| Formula | Space group | Method | V/N [Å³/atom] |
|---|---|---|---|
| triclinic Hg2Zn5Cd3S2Te8 | P1, No. 1 | DFT (PBEsol) | 28.8 |
| tetragonal LuCuCoP2 | I-4m2, No. 119 | r2SCAN meta-GGA | 13.7 |